First-principles data

We ran r2SCAN meta-GGA on LaY$_2$Sc$_2$ in #127 and found that its electrons per atom (filled shells, La 5d) is 2.3, its band centre from the Fermi level (filled shells, La 5d) is -1.09 eV, its electrons per atom (filled shells, La 4f) is 0.1, its band centre from the Fermi level (filled shells, La 4f) is -0.56 eV, its electrons per atom (filled shells, Y 4d) is 2.3 and its band centre from the Fermi level (filled shells, Y 4d) is -0.95 eV.
When SrCu$_4$In$_2$ in #140 is calculated with r2SCAN meta-GGA, the electrons per atom (filled shells, Cu 3d) is 9.8, the band centre from the Fermi level (filled shells, Cu 3d) is -3.06 eV, the electrons per atom (filled shells, In 5s) is 1.4, the band centre from the Fermi level (filled shells, In 5s) is -5.85 eV, the electrons per atom (filled shells, In 5p) is 2.9 and the band centre from the Fermi level (filled shells, In 5p) is -2.57 eV.
When RhSbSe in #29 is calculated with r2SCAN meta-GGA, the electrons per atom (filled shells, Rh 4d) is 8.3, the band centre from the valence band top (filled shells, Rh 4d) is -2.33 eV, the electrons per atom (filled shells, Sb 5s) is 1.6, the band centre from the valence band top (filled shells, Sb 5s) is -9.15 eV, the electrons per atom (filled shells, Sb 5p) is 3.0 and the band centre from the valence band top (filled shells, Sb 5p) is -3.20 eV.
When CaVF$_4$ in #15 is calculated with r2SCAN+U, the electrons per atom (filled shells, V 3d) is 3.4, the band centre from the valence band top (filled shells, V 3d) is -0.85 eV, the electrons per atom (filled shells, F 2p) is 5.7 and the band centre from the valence band top (filled shells, F 2p) is -6.17 eV.
We ran r2SCAN meta-GGA on Yb2Pd2Cd in P4/mbm and found that its electrons per atom (filled shells, Cd 4d) is 9.9 and its band centre from the Fermi level (filled shells, Cd 4d) is -8.95 eV.
We ran r2SCAN meta-GGA on Zr5O2N5 in C2/m and found that its electrons per atom (filled shells, Zr 4d) is 2.0, its band centre from the Fermi level (filled shells, Zr 4d) is -4.71 eV, its electrons per atom (filled shells, O 2p) is 4.9, its band centre from the Fermi level (filled shells, O 2p) is -5.96 eV, its electrons per atom (filled shells, N 2p) is 4.1 and its band centre from the Fermi level (filled shells, N 2p) is -4.03 eV.
We ran r2SCAN+rVV10 on C$_{16}$H$_{28}$N$_{10}$O$_{10}$Zn in #2 and found that its electrons per atom (filled shells, N 2p) is 3.2, its band centre from the valence band top (filled shells, N 2p) is -4.68 eV, its electrons per atom (filled shells, H 1s) is 0.5 and its band centre from the valence band top (filled shells, H 1s) is -6.51 eV.
When Rb4GeSiSe6 in Cm is calculated with r2SCAN+rVV10, the electrons per atom (filled shells, Rb 4p) is 6.0, the band centre from the valence band top (filled shells, Rb 4p) is -10.31 eV, the electrons per atom (filled shells, Ge 4s) is 1.3, the band centre from the valence band top (filled shells, Ge 4s) is -9.26 eV, the electrons per atom (filled shells, Ge 4p) is 2.3 and the electrons per atom (filled shells, Si 3p) is 2.3.
We ran r2SCAN meta-GGA on tetragonal Cu$_3$SnS$_4$ and found that its electrons per atom (filled shells, Cu 3d) is 9.6, its band centre from the Fermi level (filled shells, Cu 3d) is -2.15 eV, its electrons per atom (filled shells, Sn 5s) is 1.3, its band centre from the Fermi level (filled shells, Sn 5s) is -8.69 eV, its electrons per atom (filled shells, Sn 5p) is 2.0 and its electrons per atom (filled shells, S 3p) is 4.8.
When C$_{12}$H$_{17}$BrO$_2$ in #2 is calculated with r2SCAN+rVV10, the electrons per atom (filled shells, C 2p) is 2.8, the band centre from the valence band top (filled shells, C 2p) is -4.56 eV, the electrons per atom (filled shells, H 1s) is 0.7, the band centre from the valence band top (filled shells, H 1s) is -4.67 eV, the electrons per atom (filled shells, O 2p) is 4.6 and the band centre from the valence band top (filled shells, O 2p) is -3.43 eV.
We ran r2SCAN meta-GGA on LaHfZn$_2$ in #123 and found that its electrons per atom (filled shells, La 5d) is 2.7, its band centre from the Fermi level (filled shells, La 5d) is -1.64 eV, its electrons per atom (filled shells, La 4f) is 0.2, its band centre from the Fermi level (filled shells, La 4f) is -1.04 eV, its electrons per atom (filled shells, Hf 5d) is 3.5 and its band centre from the Fermi level (filled shells, Hf 5d) is -1.90 eV.
We ran r2SCAN meta-GGA on Mg$_3$Hf$_2$In$_3$ in #47 and found that its electrons per atom (filled shells, Hf 5d) is 3.5, its band centre from the Fermi level (filled shells, Hf 5d) is -1.77 eV, its electrons per atom (filled shells, In 5s) is 1.2, its band centre from the Fermi level (filled shells, In 5s) is -6.20 eV, its electrons per atom (filled shells, In 5p) is 2.7 and its band centre from the Fermi level (filled shells, In 5p) is -3.04 eV.